Computed values

GaBrCl in C2/m by r2SCAN+rVV10 -> volume 28.9 Å³/atom
Ca2AlTiO6 in C2/m by r2SCAN -> volume 10.8 Å³/atom
Na5GaPb2 in P2_1/m by r2SCAN -> volume 31.1 Å³/atom
Sr3Ir2In3 in C2/m by r2SCAN -> volume 28.4 Å³/atom